Computed values

Task: estimate the HISS result for a neutral missing zinc atom (VZn) (6-fold site) in monoclinic LaTi₂Zn₉ (C2/m, no. 12) (calculated in a cell of 36 atoms).
Answer: D(E) averaged from about 0.4 eV below to about 0.4 eV above E_F 0.298 states/eV per atom, DOS spin polarization near E_F 0.28 %, net magnetic moment of the simulation cell (spin only) 11.86 Bohr magnetons and largest on-site spin moment 1.484 Bohr magnetons

Q: What does PBEsol+D3(BJ) give for monoclinic ordered Mg₀.₂₅Hg₀.₇₅S₀.₂₅Te₀.₇₅ (Pm, no. 6) (remark: doubtful: it includes the strain energy of another functional's geometry)?
A: The ΔH_f is -0.29 eV/atom.

Q: What does HISS give for tetragonal Hf₂PdCu₂ (P4/mbm, no. 127)?
A: The D(E) averaged from about 0.2 eV below to about 0.2 eV above E_F is 0.545 states/eV per atom.

Q: What does DFT-HSE06 give for the (001) surface of YRuO4 (P21/c) (10.8 Å film)?
A: The E_vac − E_F is 4.85 eV.

Q: What does DFT-r2SCAN give for orthorhombic Cr₂Pd₂AgAu₃ (Fmmm, no. 69)?
A: The magnetic moment is 1.07 Bohr magnetons per atom.

Q: What does DFT-HSE06 give for tetragonal Sc₃Ni₂Ga (P4/mmm, no. 123) (remark: doubtful: it includes the strain energy of another functional's geometry)?
A: The ΔH_f is -0.57 eV/atom.

Task: estimate the r²SCAN+SOC result for a neutral missing platinum atom (VPt) (site 2 of 4) in tetragonal Y₂TaPt₉ (P4/mmm, no. 123) (24 atoms per supercell, pure elements as reference) (remark: doubtful: it includes the strain energy of another functional's geometry).
Answer: E_f 1.41 eV

Q: What does AM05 give for ScAlV2O8 (I-4m2) (remark: doubtful: the cell and its end members may not have kept one structure)?
A: The energy of mixing ΔE_mix (reference states: ScVO₄ and AlVO₄, both in space group I41/amd) is 57.97 meV per atom.

Q: What does HISS give for tetragonal Sr₂MnO₃Cl (1 0 0) (P4/nmm, no. 129) (7.7 Å thin film) (remark: doubtful: this k-mesh is coarse for a metal)?
A: The VBM depth below vacuum is 5.45 eV.

Q: What does DFT-HSE06 give for the (001) surface of Pt5P2 (C2/c) (11.0 Å film)?
A: The computed band gap is 0.00 eV.

Q: What does DFT-HSE06 give for tetragonal Cu₅Al₄ (I4/mmm, no. 139)?
A: The D(E) averaged from about 0.4 eV below to about 0.4 eV above E_F is 0.239 states/eV per atom.

Task: estimate the DFT-r2SCAN result for a neutral missing bromine atom (VBr) (site 2 of 3) in monoclinic Sr₄BiBr₅ (C2/m, no. 12) (calculated in a cell of 30 atoms).
Answer: mean radial displacement of the defect's first coordination shell (positive outward) -0.024 angstrom and maximum host-atom displacement 0.075 angstrom